1. NiAl (space group #221), Ta dissolved, chemical potentials bounded by the elemental phases or spontaneous vacancy formation, competing compounds not considered: DFT-r2SCAN (remark: this method missed its lab check; this route is in doubt) equilibrium activation energy for diffusion by the Ni vacancy mechanism, relative to its most stable site (Ni-rich limit) 6.69 eV, equilibrium Ea for Al-vacancy-assisted diffusion from the ground-state site, Ni-rich 2.77 eV, equilibrium Ea for Ni-vacancy-assisted diffusion from the ground-state site, Al-rich 3.52 eV, equilibrium activation energy for diffusion by the Al vacancy mechanism, relative to its most stable site (Al-rich limit) 3.82 eV
2. hydroxylated monoclinic HfO2(-111), with 2.3 terminal OH and 2.3 bridging OH per nm², C atom (bonded to 3 H, N and Hf) of intact adsorbed Hf(NEtMe)4, coverage 0.76 per nm²: r²SCAN+rVV10 shortest C–H bond length 1.09 Å, maximum bond distance r_max(C–H) 1.10 Å, C–N bond length 1.48 Å, C–Hf bond length 2.65 Å, height along the surface normal, measured from the adsorbate-free slab's topmost heavy atom 1.0 Å
3. gaseous VS, name: vanadium monosulfide: ωB97M-V without VV10//ωB97X-D3(BJ) (remark: not checked against measurements) mean electronic polarisability at zero frequency 12.6 Å^3
4. tetragonal (P42/nmc) phase of Hf₀.₅Zr₀.₅O₂ doped with In on 18.8% of cation sites, with 4.69% of the O sites vacant for charge compensation, fully relaxed Hf₁₃Zr₁₃In₆O₆₁ supercell, one special quasi-random structure: r²SCAN+rVV10 (remark: the tetragonal cell is distorted, and is tetragonal only on average; nearer to cubic than to tetragonal) cell volume normalized per cation site 33.35 Å^3
5. 2D GeSe (monolayer, SnS prototype), coherent single-domain switching under -1% biaxial strain, lattice vectors fixed: DFT (LDA) (remark: not checked against measurements) energy barrier ΔE for ferroelectric switching 14.21 meV per 4-atom cell
6. Ti(cyclo[CCHCHCHCHCH])(C6H6) adsorbed on Si-terminated TiSi(210) (axes b < c < a): RPBE//rev-vdW-DF2 (remark: the same calculation in rev-vdW-DF2 missed its lab check) formation energy referenced to solid Ti and gas-phase CH₄ and H₂ 15.11 eV
7. H₂PO₄⁻-mediated Si–N bond breaking in the Si(NHSiH₃)₂(OH)-NHSiH₃ cluster model of silicon nitride in water, associative attack at 1 molar etchant, with 3 more water molecules included explicitly: PBE0-D3(BJ)/SMD//B3LYP-D4 (remark: this method missed its lab check; the change with temperature is unreliable; ωB97M-V's Si-N barriers are far below those from measured etch rates) common logarithm of the transition-state theory (TST) rate per bond per second in 1 molar etchant at 80 °C 3.5, common logarithm of the transition-state theory (TST) rate per bond per second in 1 molar etchant at 160 °C 3.3
8. scission of surface-bound Mo(CH₂CHCH₂)(CO)₂ into surface-bound Mo(CO)₂ and CH₂CHCH₂ on Mo(321): r²SCAN+rVV10//rev-vdW-DF2 (remark: the same calculation in rev-vdW-DF2 missed its lab check; the barrier may be far too high, as the path may not begin at the reactant's lowest pose; DFT didn't follow the whole path) intrinsic activation energy of the surface step, from the adsorbed reactant 1.02 eV
9. amorphous InGaZnO4 of low density (5.53 g/cm³), Ga atom (neighbours O at 1.76, 1.86, 1.90 and 2.13 Å; nearest metal Zn at 2.76 Å; 2.57 Å from the defect) at an O vacancy (charge +2; the missing O was bonded to 1 In and 2 Ga; nearest metals In at 2.1 Å, Ga at 2.6 Å, Ga at 2.6 Å, In at 3.3 Å and Zn at 3.4 Å): r²SCAN ΔSCF (remark: not checked against measurements; a learned potential made the glass; without the cell's charged background, about 0.2 eV higher per unit of positive charge) gallium 2p core-level binding energy minus its mean value in the film without defects 0.83 eV
10. Ca-Si co-doped wurtzite AlN with 16.7% Ca and 16.7% Si on the cation sites, (0001) growth plane, +1% biaxial strain, one quasi-random Al₃₂Ca₈Si₈N₄₈ simulation cell, free of domain walls: DFT-PBEsol (remark: the same calculation in r2SCAN+rVV10 missed its lab check) effective thin-film piezoelectric coefficient d33,f (substrate-clamped, along the surface normal) 5.38 pm/V
11. a-Si₃N₄ with an areal density of 4.3 per nm² for NH₂ and 4.3 per nm² for NH, reaction [C2H3O2]* + Ru(EtCp)(dmpd) → dmpd* + [C2H3O2]Ru(EtCp) (Ru(EtCp)(dmpd) = (2,4-dimethylpentadienyl)(ethylcyclopentadienyl)ruthenium) at a full inhibitor layer of acetic acid (bound by AcOH + NH2* → C2H3O2* + NH3; 4.3 per nm²), 1.16 nm² slab cell, gas phase at 10 Pa: transition-state theory on ωB97M-V//r²SCAN+rVV10 (remark: not checked against measurements; from a constrained structure, not a true saddle; its edge-sharing tetrahedra may be unusually reactive; one patch of a glass that a learned potential made; the slab has a lower form; with estimated vibrations) common logarithm of the forward reaction rate coefficient (per second, from the adsorbed state) at 250 °C -38.7
12. the gas-phase dissociation Sb(SH)2⁺ → Sb(SH) + SH⁺: ωB97M-V//ωB97X-D3(BJ) (remark: not checked against measurements) energy of dissociation at 0 K 5.50 eV
13. low quartz (SiO₂), carbon replacing silicon next to a lithium interstitial defect, charge +1, C2 symmetry, local vibrational mode: the 3rd highest of 3, in a phonon gap: DFT-r2SCAN (remark: its lab check passed, but had no case like this) harmonic isotope shift ν(¹³C) − ν(¹²C) for substitution of the defect C atom -22.3 cm⁻¹
14. short-circuited Mo(110)/Hf₀.₅Zr₀.₅O₂(001)/Mo(110) capacitor with a polar Pca2_1 film, 8 cation planes thick, ordered alloy, bcc Mo strained to fit the film, abrupt single-domain model, polarization counted from cubic fluorite, with 1/2 N added for each outermost cation at its top interface, polarized toward the top interface, at the interface that the polarization points away from: r²SCAN+rVV10 (remark: not checked against measurements) vertical distance between the outermost film cations and the electrode's surface plane 2.79 Å, corrugation of the electrode plane nearest the film 0.28 Å, net charge of the nearer electrode half by Bader partitioning, normalised to interface area 3.09 e/nm², average net charge on the film's outermost oxygen atoms from Bader analysis -1.24 e, signed distance from the film's outermost cation plane to its outermost oxygen atom (outward positive) 1.48 Å
15. amorphous MoO₃ surface (4.1 OH nm⁻²) representing the native oxide on Mo relative to the amorphous SiO₂ surface (4.1 OH nm⁻²), initial uptake of tricarbonyl(trimethylenemethane)ruthenium after the inhibitor trimethoxy(propyl)silane (100 Pa; a layer with a one-molecule gap in each cell wherever it stays), precursor partial pressure 10 Pa: transition-state theory on rev-vdW-DF2//r²SCAN+rVV10 (no better than guessing on published processes) (remark: this method missed its lab check on sticking probabilities; first steps on ideal surfaces, not a film's selectivity; one patch of a glass that a learned potential made; the reference surface relaxed to a lower form; the slab has a lower form; this approach missed its lab check on selectivity; uptake on oxidised Mo is rough) log₁₀ of the uptake-rate ratio of oxidized Mo to SiO₂ at 150 °C 1.9
16. dissociative electron attachment to gas-phase CH₂=CF forming CH₂C⁻ + F, parent molecule: 1-fluorovinyl radical: r²SCAN-D4//ωB97X-D3(BJ) (remark: not checked against measurements) thermochemical reaction threshold ΔE(0 K) 3.53 eV
17. TiCl₄ adsorbed on hydroxylated β-Ga₂O₃(010) with 5.8 terminal OH and 5.8 bridging OH per nm², coverage 0.73 × 10¹⁴ cm⁻², molecular state: RPA+rSE@PBEsol//r²SCAN+rVV10 (remark: not checked against measurements) adsorbate binding energy Eb (more negative = stronger binding) -1.99 eV
18. bare (111)-oriented copper surface, F atom (bonded to I, and to Cu of the surface; F-I 2.13 Å, F-surface Cu 2.12 Å; one of 2 alike) of intact adsorbed IF5, at a coverage of 1.14/nm²: PBEsol ΔSCF on r²SCAN+rVV10 geometries (remark: its lab check passed, but had no case like this; partly dissociated, with a bond stretched by over 18%) F 1s BE (vs. EF, one-point calibration to experiment) 683.30 eV
19. B2 TiRu, geometry optimized at the r²SCAN level: LAK ρ₀ × λ, isotropic constant electron mean free path 17.8 ×10⁻¹⁶ Ω m²
20. zinc blende ZnO co-doped with 4.17% Li and 4.17% Ga on the cation sites, fully relaxed Zn₄₄Li₂Ga₂O₄₈ supercell, one special quasi-random structure: r²SCAN+rVV10 effective coordination number of Zn 4.0, mean bond length around Zn 1.964 Å, effective coordination number of Ga 4.0, mean bond length around Ga 1.860 Å, effective coordination number of Li 3.9, mean bond length around Li 1.952 Å
21. gas-phase reaction HfCl4 + Si(OSiH3)3 → HfCl3 + SiCl(OSiH3)3, second reactant: a molecular model of an E′ centre, which is a threefold Si with an unpaired electron; surface modeled: silica: ωB97M-V//ωB97X-D3(BJ) (remark: not checked against measurements; strong spin-orbit coupling is left out) heat of reaction ΔH at 298 K -11.4 kJ mol⁻¹, Gibbs free energy change for the reaction at 100 °C and 1 bar -12.5 kJ mol⁻¹, Gibbs free energy change for the reaction at 200 °C and 1 bar -12.8 kJ mol⁻¹, Gibbs free energy change for the reaction at 300 °C and 1 bar -13.0 kJ mol⁻¹, Gibbs free energy change for the reaction at 400 °C and 1 bar -13.2 kJ mol⁻¹
22. InP, magnesium interstitial defect, 1E20 defects/cc, defect charge +2, free-carrier scattering off: HSE06 (partly with r²SCAN force constants) + T-matrix and Boltzmann transport (remark: the same calculation in r2SCAN missed its lab check on dopants that give free carriers; the defect's scattering is probably a little low) mean phonon scattering rate at 0.5 THz due solely to defect-induced IFC changes 0.012 ns⁻¹, mean phonon scattering rate at 1 THz due solely to defect-induced IFC changes 0.42 ns⁻¹, mean phonon scattering rate at 1.5 THz due solely to defect-induced IFC changes 7.2 ns⁻¹, mean phonon scattering rate at 2 THz due solely to defect-induced IFC changes 52 ns⁻¹, mean phonon scattering rate at 3 THz due solely to defect-induced IFC changes 74 ns⁻¹
23. gas-phase reaction MoOCl4 + Si(OOH)(OSiH3)3 → Mo(OOSi(OSiH3)3)(OH)Cl4, second reactant: a molecular model of a hydroperoxide; surface modeled: silica: transition-state theory with Eckart tunneling on ωB97M-V//ωB97X-D3(BJ) (remark: not checked against measurements; another of the model's groups binds in the highest saddle, which may lie too low) log10 of the bimolecular rate constant in cm³/(molecule·s) at 100 °C (high-pressure limit) -31.6, log10 of the bimolecular rate constant in cm³/(molecule·s) at 200 °C (high-pressure limit) -28.7, log10 of the bimolecular rate constant in cm³/(molecule·s) at 300 °C (high-pressure limit) -26.8, log10 of the bimolecular rate constant in cm³/(molecule·s) at 400 °C (high-pressure limit) -25.4
24. Si, chromium interstitial defect, net magnetization 5 μB (q = +1), 4 μB (q = 0): r²SCAN + one-dimensional multiphonon theory with HSE06 coupling (remark: from an extrapolated curve; near or past the s-wave limit, so it only shows fast capture; such values missed their lab check badly, and real capture can be far faster) direct nonradiative multiphonon electron capture cross section at T = 300 K, initial charge state +1 2.9e-13 cm²